RPBE//rev-vdW-DF2 run on surface reaction CH2(ads) + O(ads) → CH(ads) + OH(ads) on Rh(100) finished: transition-state energy relative to the separately adsorbed reactants = 0.73 eV
RPBE//rev-vdW-DF2 run on reaction Ir(C2H4)2(Cp)* + H* → Ir(C2H4)2* + CpH* on Ir(211) precovered with 5.5 H per nm², 1.82 nm² cell (remark: an adsorbate's ring lies on the surface, and has nearly left its metal; an earlier saddle may be higher) finished: transition-state energy relative to the separately adsorbed reactants = 0.50 eV